Crystal  Space group  Case  Theory  Remark  Result
Si2N2O  Cmc21  Cr on Si's site, charge 0, spin 1, about C1 symmetry, nucleus: O with 1 Si at 1.63 Å and 1 Cr at 1.73 Å, 1.73 Å from the atom with the most spin  r2SCAN on HSE06 geometries  -  quadrupole coupling eQVzz/h of ¹⁷O -3.37 MHz; net spin on the atom (in its Voronoi cell) 0.018 electrons
α-quartz GeO2  -  Al_Ge-V_O complex, charge 0, spin 1/2, about C1 symmetry, nucleus: O with 2 Ge at 1.73 to 1.77 Å, 1.77 Å from the atom with the most spin  r2SCAN on HSE06 geometries  -  quadrupole coupling eQVzz/h of ¹⁷O -7.77 MHz; net spin on the atom (in its Voronoi cell) 0.083 electrons
rutile SnO2  -  Ag_Sn, charge -1, spin 1, about D2h symmetry, nucleus: O with 2 Sn at 2.02 Å and 1 Ag at 2.14 Å, 2.14 Å from the atom with the most spin, mean of 4 alike  r2SCAN on HSE06 geometries  -  quadrupole coupling eQVzz/h of ¹⁷O 7.21 MHz; net spin on the atom (in its Voronoi cell) 0.178 electrons
HfZrO4  Pc  Cr on Hf's site, polar orthorhombic phase, Hf and Zr in alternate (001) planes, charge -2, spin 2, about C1 symmetry, nucleus: O with 1 Hf at 2.01 Å, 1 Cr at 2.09 Å and 1 Zr at 2.11 Å, 2.09 Å from the atom with the most spin  r2SCAN on HSE06 geometries  -  quadrupole coupling eQVzz/h of ¹⁷O 1.68 MHz; net spin on the atom (in its Voronoi cell) 0.021 electrons
polar orthorhombic HfO2  Pca21, no. 29  N_O-N_O complex, charge -1, spin 1/2, on the O site with 3 Hf at a mean 2.10 Å and the O site with 4 Hf at a mean 2.18 Å, about C1 symmetry, nucleus: O with 3 Hf at 2.02 to 2.16 Å, 2.71 Å from the atom with the most spin  r2SCAN on HSE06 geometries  this charge is never the stable one; the electron may be partly the host's own  quadrupole coupling eQVzz/h of ¹⁷O 1.74 MHz; net spin on the atom (in its Voronoi cell) 0.032 electrons
c-In2O3  -  Hf_In-O_i complex, charge 0, spin 1/2, on the In site with 6 O at a mean 2.19 Å, about C1 symmetry, nucleus: O with 1 Hf at 2.01 Å, 1 O at 2.09 Å and 1 In at 2.10 Å, part of the defect and with the most spin  r2SCAN on HSE06 geometries  this charge is never the stable one  quadrupole coupling eQVzz/h of ¹⁷O -8.90 MHz; net spin on the atom (in its Voronoi cell) 0.547 electrons
hafnon (HfSiO4)  -  vanadium substituting for hafnium, charge 0, spin 1/2, about D2d symmetry, nucleus: O with 1 Si at 1.63 Å and 2 Hf at 2.12 to 2.26 Å, 4.33 Å from the atom with the most spin, mean of 8 alike  DD-PBE0 on HSE06 geometries  the sign means little, as η is near 1  quadrupole coupling eQVzz/h of ¹⁷O -2.90 MHz
monoclinic ZrO2  P21/c  Nb on Zr's site next to interstitial F, charge -2, spin 1, about C1 symmetry, nucleus: O with 3 Zr at 2.14 to 2.22 Å and 1 Nb at 2.22 Å, 2.22 Å from the atom with the most spin  r2SCAN on HSE06 geometries  -  quadrupole coupling eQVzz/h of ¹⁷O -0.70 MHz; net spin on the atom (in its Voronoi cell) 0.058 electrons